Formula, Symmetry, System, Method, Remark, Theoretical energy gap [eV]
rhombohedral CoRh4Si2, "R-3m, no. 166", spins up-up-down, HSE12s, -, 0.00
monoclinic Ag4Pd2Ti, "C2/m, no. 12", at 10 GPa, WC, -, 0.00
tetragonal Mg4CsSbAs2, "P4/mmm, no. 123", -, DSH, -, 1.79
tetragonal Al4BP5, "I-4m2, no. 119", -, HSE06, -, 1.75
CFN, I4mm, -, revM06, -, 9.41
hexagonal AlRbAsH, "P63mc, no. 186", -, HSE06, -, 2.80
monoclinic C7H3F2N, "P21/m, no. 11", at 1.5 GPa, HSE06+D3, -, 4.33
CoCr2Se4, C2/m, -1.5% biaxial strain in the (001) plane, LDA, -, 0.00
triclinic C16H22Br6F2N2Si, "P-1, no. 2", -, r2SCAN+D3(BJ), -, 2.81
tetragonal Bi2OTe2, "P4/nmm, no. 129", at 2 GPa, HSE12s, -, 0.90
Cr2Ga2S5, P63/mmc, -, HSE06, -, 0.00
monoclinic W5Ta2, "C2/m, no. 12", +3% biaxial strain in the (001) plane, r2SCAN, -, 0.00
CsCl-type AlPd, -, -0.5% uniaxial strain along [111], PBEsol, -, 0.00
rhombohedral Ga3In4N2As5, "R3m, no. 160", -, r2SCAN, -, 0.00
tetragonal AlGa4Ir, "I4/mcm, no. 140", -2.4% biaxial strain in the (001) plane, r2SCAN+rVV10, -, 0.00
Ag3LaZr2, P4/mmm, -, WC, -, 0.00
trigonal Al3Pt2, "P-3m1, no. 164", +2.25% shear strain between [0001] and [1-100], HSE06, -, 0.00
trigonal Ga4N2PAs, "P3m1, no. 156", P3m1 order with 10% unlike pairs, revTPSS, -, 0.00
hexagonal VS2 (vanadium disulfide), "P63/mmc, no. 194", -, mBEEF, -, 0.00
orthorhombic La2MgO4, "Cmce, no. 64", -, DD-RSH-CAM, -, 5.88
CBrN, Pmmn, on the lattice of CIN, rVV10, doubtful: it relaxed to a cell whose proportions differ from the given one's by over 8%, 4.55
tetragonal CdMnHf2C, "P4/mmm, no. 123", -, r2SCAN, -, 0.00
rhombohedral ordered Na0.8Li0.2I, "R-3m, no. 166", "+2% biaxial strain in the (11-20) plane, other dimensions held", r2SCAN, -, 4.38
rhombohedral ZnNiCo2Lu4, "R-3m, no. 166", -, LDA, -, 0.00